Computed values

r2SCAN+rVV10 run on CsAcO2 (P4/nmm) finished: E_f = -2.66 eV atom⁻¹